DFT results

Calculations on Li3TbBi2 (P-3m1) with vdW-DF2 yield a density of states within about 0.2 eV of the Fermi energy of 0.688 states/eV per atom, a spin polarisation in the vicinity of the Fermi level of -84.57 % and a maximum atom-resolved spin moment of 5.598 μ_B.

With HSE, we obtain for AuAgIn (P4/nmm) a density of states within about 0.2 eV of the Fermi energy of 0.275 states/eV per atom.

With MGGAC, we obtain for a (100)-oriented surface of tetragonal Zr2Co2Sn (P4/mbm) (3.5 Å thick film) a density of states within about 0.2 eV of the Fermi energy of 0.833 states/eV per atom.

Calculations on a (110)-oriented surface of tetragonal Fe2Co (I4/mmm) (5.9 Å thick film) with HSE (remark: doubtful: the cells may be in different spin or electronic states, so their differences needn't come from the stated change) yield a density of states within about 0.2 eV of the Fermi energy of 0.355 states/eV per atom, a spin polarisation in the vicinity of the Fermi level of -39.08 % and a maximum atom-resolved spin moment of 3.262 μ_B.